r²SCAN+rVV10 gives one O2 molecule on free-standing pristine graphene (in its physisorption well) a d(COM–sheet mid-plane) of 3.08 angstrom, an acute angle between the molecule's axis and the sheet's normal of 89 degrees, a net Bader charge on the molecule of -0.02 e, a minimum distance between O of the molecule and C of the sheet of 3.20 angstrom, a O-O bond length in the molecule of 1.225 Å and a greatest distance by which a membrane atom is displaced of 0.02 angstrom.
r²SCAN+rVV10 gives a free-standing h-BN monolayer with one HCl molecule on it and a four-atom pore (one N and its three neighbours removed) whose 6 edge atoms are replaced by O (at the transition state for permeation) a d(COM–sheet mid-plane) of 0.05 angstrom, a radial distance of the mass center from the surface normal through the defect center of 0.11 angstrom, an acute angle between the line from the molecule's Cl to its H and the sheet's normal of 64 degrees, a net Bader charge on the molecule of -0.01 e, a minimum distance between H of the molecule and O of the sheet of 1.79 angstrom and a minimum distance between Cl of the molecule and O of the sheet of 2.62 angstrom.